Computed values

compound & case & theory & result \\
\hline
vapor-phase ligand metathesis of W(CH3)F5 with Al(CH3)3 giving W(CH3)2F4 and Al(CH3)2F & - & ωB97X-D3(BJ) & distance between the newly bonded W and C atoms in the first product 2.11 Å; first-product Mayer bond order for the newly created W–C bond 1.07; partial atomic charge (Hirshfeld) on W in product 1 0.84 e; r(Al–F) for the bond formed in the second product 1.67 Å; Mayer bond index for the Al-F bond formed in the second product 1.06; q(Al) (Hirshfeld, second product) 0.65 e \\
vapor-phase ligand metathesis of WOCl4 with In(CH3)3 giving WO(CH3)Cl3 and In(CH3)2Cl & - & ωB97X-D3(BJ) & distance between the newly bonded W and C atoms in the first product 2.14 Å; first-product Mayer bond order for the newly created W–C bond 1.02; partial atomic charge (Hirshfeld) on W in product 1 0.69 e; r(In–Cl) for the bond formed in the second product 2.36 Å; Mayer bond index for the In-Cl bond formed in the second product 0.92; q(In) (Hirshfeld, second product) 0.62 e \\
reactant complex of the gas-phase protolysis WH2Cp2 + HBr → WH2CpBr + CpH & singlet & ωB97X-D3(BJ) & scissile W–C bond distance 2.23 Å; bond order (Mayer) of the W–C bond broken on going from reactants to products 2.49; scissile H–Br bond distance 1.47 Å; bond order (Mayer) of the H–Br bond broken on going from reactants to products 0.83; r_W–Br (bond formed during the reaction) 4.04 Å; Mayer bond order of the W–Br bond formed in the reaction 0.06 \\